Computed values

formula, symmetry, case, functional, remark, γ_surf [J m-2]
Al3AsSb2, P63mc, "(10-10) surface, 11.0 Å film", DFT-LDA, -, 0.6
CrIr (110), P4/mmm, slab thickness = 5.6 Å, DFT (PBEsol), "doubtful: the cells may be in different spin or electronic states, so their differences needn't come from the stated change", 3.4
ordered In0.5Al0.5As0.5Sb0.5 (100), Pmmn, slab thickness = 17.5 Å, DFT (PBEsol), -, 0.4
Rh4Ni (001), Immm, slab thickness = 19.7 Å, WC, doubtful: it includes the strain energy of another functional's geometry, 2.8
RbAuCdS2 (001), Pcca, slab thickness = 10.4 Å, r2SCAN+D4+SOC, doubtful: it includes the strain energy of another functional's geometry, 0.7
LaZn4 (110), Cmcm, slab thickness = 5.3 Å, hybrid DFT (HSE06), doubtful: it includes the strain energy of another functional's geometry, 1.0
Cs2NbSeCl5 (100), I4mm, slab thickness = 7.3 Å, HSE12, doubtful: it includes the strain energy of another functional's geometry, 0.1
GaAl2P2Sb, I-4m2, "(100) surface, 10.0 Å film", DFT (r2SCAN), -, 0.8
SrMg2In6 (100), Immm, slab thickness = 8.9 Å, hybrid DFT (HSE06), doubtful: it includes the strain energy of another functional's geometry, 0.6
Pd5Zn (10-10), P-62m, slab thickness = 4.1 Å, DFT (r2SCAN), -, 1.8
Sc4Ir2Rh (0001), R-3m, slab thickness = 14.6 Å, r2SCAN+rVV10, -, 1.4
C14 TiCr2, P63/mmc, "(10-10) surface, 12.5 Å film", SevenNet-l3i5 (machine-learned potential), -, 2.1
Hf2NiC (110), Cmcm, slab thickness = 9.8 Å, hybrid DFT (HSE06), doubtful: it includes the strain energy of another functional's geometry, 2.7
RhAg8 (001), I4/mmm, slab thickness = 6.1 Å, DFT (PBEsol), -, 1.3
Ti4WRu3, P4/mmm, "(110) surface, 10.8 Å film", r2SCAN+rVV10, -, 3.1
VMo3, Immm, "(010) surface, 10.9 Å film", DFT (r2SCAN), -, 3.1
MoNiCu2 (110), P4mm, slab thickness = 7.3 Å, r2SCAN+rVV10, -, 2.6
LaRu2B2 (010), Fddd, slab thickness = 6.8 Å, DFT (r2SCAN), -, 2.0
IrRh2CoAl4 (10-10), R-3m, slab thickness = 6.0 Å, MACE-MPA-0 (machine-learned potential), -, 2.2
CsVSe3 (110), C2221, slab thickness = 12.9 Å, DFT-LDA, doubtful: it includes the strain energy of another functional's geometry, 0.2
ordered In0.4Ga0.4Al0.2Sb (100), I-4m2, slab thickness = 4.4 Å, PET-OMat-S+D3(BJ) (machine-learned potential), -, 0.5
Pt5Sn (100), C2/m, slab thickness = 12.5 Å, MACE-MPA-0 (machine-learned potential), -, 1.6
HfZr2CN2, I4/mmm, "(110) surface, 6.9 Å film", DFT (r2SCAN), -, 1.7
Mg2YAg (110), F-43m, slab thickness = 9.9 Å, r2SCAN+D3(BJ)+SOC, doubtful: it includes the strain energy of another functional's geometry, 1.1